{"formula": "4H-SiC", "sg": "P63mc", "case": "Rh on Si's site, on the 2b site with 4 C neighbours at a mean 1.89 Å", "xc": "r2SCAN", "d_min(Rh–C), q = -2 [Å]": 2.08, "off-center distance of the Rh dopant, charge state -2 [Å]": 0.01}